crystal	case	functional	W IAO atomic charge [e]	IAO partial charge on coordinated Cl [e]	average net charge per OH⁻ ligand from IAO population analysis [e]	total IAO partial charge of the H₂O ligand [e]	charge of the most positive hydrogen atom in the intrinsic atomic orbital basis [e]	electron spin population at the tungsten centre
[WCl(OH)4(H2O)]- in aqueous media	octahedral, spin multiplicity 3	ωB97M-V/SMD//B3LYP-D4 with no outer waters	1.63	-0.66	-0.53	0.14	0.431	1.85